## Zr3Cu4Zn4 [Immm, no. 71]
DFT-r2SCAN results
reflectance at 450 nm: 52 %
reflectance at 550 nm: 59 %
reflectance at 633 nm: 63 %
reflectance at 650 nm: 63 %

## Ni2Pd2Pt5 [C2/m]
DFT-r2SCAN results
magnetic moment at the Ni site: 1.16 μB
magnetic moment at the Pd site: 0.23 μB

## ordered Sr0.5Ca0.5Ga [Amm2, no. 38]
DFT-r2SCAN results
enthalpy of formation: -0.5 eV atom⁻¹

## Sr2BiFeO6 [Fm-3m, no. 225]
r2SCAN+U results
largest sphere-integrated spin magnetisation: 3.91 μB

## Ni3ZnN [Pm-3m]
DFT-r2SCAN results
CIELAB lightness L*: 68
redness (a*): 6
CIELAB yellow-blue coordinate b*: 9
CIELAB chroma C*: 11

## NiGeSe [P21/c]
DFT-HSE06 results
calculated band gap Eg: 0.0 eV

## Ca5Ga2Al3Sn [P-6m2, no. 187]
DFT-r2SCAN results
number of electrons in occupied 5s states per Sn atom: 1.7
Sn 5s-band center vs. EF (occupied states): -6.96 eV
number of electrons in occupied 5p states per Sn atom: 4.2
Sn 5p-band center vs. EF (occupied states): -1.48 eV

## C7H6ClN5Zn [P2_1/c, no. 14]
r2SCAN+rVV10 results
mean Bader charge on zinc atoms: 1.23 e
mean Bader charge on carbon atoms: 0.30 e
mean Bader charge on nitrogen atoms: -0.66 e
mean Bader charge on hydrogen atoms: 0.10 e
mean Bader charge on chlorine atoms: -0.68 e

## beta-VO(PO4) [Pnma]
DFT-HSE06 results
calculated direct gap Eg^dir: 3.36 eV
calculated band gap including spin-orbit coupling: 3.29 eV

## Ba2Au4Zn3Bi [P-4m2]
DFT-r2SCAN results
plasma frequency ωp: 3.56 eV
r.m.s. Fermi speed: 5.04 ×10⁵ m/s
interconnect figure of merit ρλ: 22.3 ×10⁻¹⁶ Ω m²
ωp,min: 2.44 eV
largest intraband plasma frequency: 4.00 eV
resistivity–mean free path product along the best axis: 18.0 ×10⁻¹⁶ Ω m²

## Ba2SrGa2Sn2 [Immm, no. 71]
DFT-r2SCAN results
ε2^inter(0.5 eV): 3.8
ε2^inter(0.75 eV): 6.9
ε2^inter(1 eV): 15
ε2^inter(1.25 eV): 15
ε2^inter(1.5 eV): 12
ε2^inter(2 eV): 16

## Ba3Hf2Se7 [Cmmm, no. 65]
r2SCAN+rVV10 results
energy above the hull (EAH): 114 meV atom⁻¹
atomisation energy per atom: 5.16 eV atom⁻¹
calculated density: 6.28 g cm⁻³
spin-orbit-corrected formation energy per atom: -1.909 eV atom⁻¹

## Tl2USe2S2 [Immm, no. 71]
DFT-HSE06 results
calculated band gap Eg: 0.6 eV

## Mg2Rh5B2As [P4/mbm, no. 127]
DFT-r2SCAN results
Vzz(Mg): 0.88 ×10²¹ V/m²
Mg quadrupolar asymmetry parameter ηQ: 0.18
absolute value of the nuclear quadrupole coupling constant of magnesium: 4.24 MHz
frequency of the uppermost Mg NQR line: 1.26 MHz
Vzz(B): -0.32 ×10²¹ V/m²
B quadrupolar asymmetry parameter ηQ: 0.96

## Ba2Sr2Zn3 [R-3m]
DFT-r2SCAN results
DOS at EF: 0.90 per eV per atom

## Sr3UPu2P6 [C2/m]
r2SCAN+rVV10 results
magnitude of the U spin magnetic moment with spin-orbit coupling: 1.37 μB
magnitude of the Pu spin magnetic moment with spin-orbit coupling: 4.20 μB

## RbSrTiBr6 [Cc]
DFT-HSE06 results
calculated direct gap Eg^dir: 2.63 eV

## Zr3RuN [Cmcm, no. 63]
DFT-r2SCAN results
Vzz(Ru): 7.08 ×10²¹ V/m²
Ru quadrupolar asymmetry parameter ηQ: 0.79
absolute value of the nuclear quadrupole coupling constant of ruthenium: 78.8 MHz
frequency of the uppermost Ru NQR line: 21.6 MHz
Vzz(N): 0.54 ×10²¹ V/m²
N quadrupolar asymmetry parameter ηQ: 0.76

## HfNiIrAl [F-43m, no. 216]
DFT-r2SCAN results
5d-projected local density of states at the Fermi level per eV per hafnium atom: 0.050
3d-projected local density of states at the Fermi level per eV per nickel atom: 0.069
5d-projected local density of states at the Fermi level per eV per iridium atom: 0.030
3p-projected local density of states at the Fermi level per eV per aluminum atom: 0.016

## MnFe2Ni9 [P4/mmm]
DFT-r2SCAN results
Vzz(Mn): 0.11 ×10²¹ V/m²
Mn quadrupolar asymmetry parameter ηQ: 0.00
absolute value of the nuclear quadrupole coupling constant of manganese: 0.842 MHz
frequency of the uppermost Mn NQR line: 0.253 MHz
Vzz(Fe): -0.02 ×10²¹ V/m²

## LiNbO3-type LiOsO3 [R3c]
DFT-r2SCAN results
hole effective mass in the ab plane: 1.2 m0
hole eff. mass (c direction): 0.99 m0

## Na3Ca2SbO6 [Fddd, no. 70]
DFT-r2SCAN results
Vzz(Ca): 3.35 ×10²¹ V/m²
Ca quadrupolar asymmetry parameter ηQ: 0.07
absolute value of the nuclear quadrupole coupling constant of calcium: 3.31 MHz
frequency of the uppermost Ca NQR line: 0.708 MHz
Vzz(Sb): -1.89 ×10²¹ V/m²
Sb quadrupolar asymmetry parameter ηQ: 0.29

## LaPdIn6 [P4/mmm, no. 123]
DFT-r2SCAN results
cell volume per atom: 25 Å³ per atom

## Li2Cu3(SeO3)2(SeO4)2 [C2/c]
DFT-r2SCAN results
VB1–VB2 splitting in the spin channel of the VBM: 0.01 eV

## SrYSe2 [R-3m]
r2SCAN+rVV10 results
closest Y–Se contact distance: 2.90 Å
closest Sr–Se contact distance: 3.06 Å

## TiRhPtSn [I-4m2, no. 119]
DFT-r2SCAN results
closest Rh–Sn contact distance: 2.80 Å
closest Ti–Pt contact distance: 2.80 Å
closest Ti–Rh contact distance: 2.80 Å

## CmFe2AsN [Cmcm, no. 63]
DFT-r2SCAN results
Cm-6d N(EF) in states per eV per Cm atom: 0.20
Cm-5f N(EF) in states per eV per Cm atom: 0.14
3d-projected local density of states at the Fermi level per eV per iron atom: 0.67
4s-projected local density of states at the Fermi level per eV per arsenic atom: 0.010
4p-projected local density of states at the Fermi level per eV per arsenic atom: 0.092
2p-projected local density of states at the Fermi level per eV per nitrogen atom: 0.083

## Ti6Zn5Al [Cmmm, no. 65]
DFT-r2SCAN results
Vzz(Al): -0.09 ×10²¹ V/m²
Al quadrupolar asymmetry parameter ηQ: 0.51
absolute value of the nuclear quadrupole coupling constant of aluminum: 0.320 MHz
frequency of the uppermost Al NQR line: 0.092 MHz

## LaCu2Au4 [I4/mmm, no. 139]
DFT-r2SCAN results
maximum ρλ over the transport axes: 14.5 ×10⁻¹⁶ Ω m²

## Mg11Pd4Au9 [Cmmm, no. 65]
DFT-r2SCAN results
mean Bader charge on magnesium atoms: 1.61 e
mean Bader charge on palladium atoms: -1.12 e
mean Bader charge on gold atoms: -1.47 e

## Zr3Pt12Ga [P4/mmm, no. 123]
DFT-r2SCAN results
plasma frequency ωp: 2.41 eV
r.m.s. Fermi speed: 3.51 ×10⁵ m/s
interconnect figure of merit ρλ: 33.6 ×10⁻¹⁶ Ω m²
ωp,min: 2.12 eV
largest intraband plasma frequency: 2.55 eV
resistivity–mean free path product along the best axis: 30.8 ×10⁻¹⁶ Ω m²

## TaFe2Ru [P4mm, no. 99]
DFT-r2SCAN results
Vzz(Ta): 5.84 ×10²¹ V/m²
Ta quadrupolar asymmetry parameter ηQ: 0.00
absolute value of the nuclear quadrupole coupling constant of tantalum: 448 MHz
frequency of the uppermost Ta NQR line: 96.0 MHz
Vzz(Ru): -2.77 ×10²¹ V/m²
Ru quadrupolar asymmetry parameter ηQ: 0.00